Calculated properties

strontium magnesium nitride (Sr2MgN2) in I4/mmm; r²SCAN; crystal density 3.75 g cm⁻³; energy above the convex hull of competing phases 142 meV/atom; atomisation energy per atom 3.61 eV atom⁻¹; DOS(E_F) 0.02 per eV per atom
LuSiF7 in P21; r²SCAN; volume per atom 12.0 Å^3/atom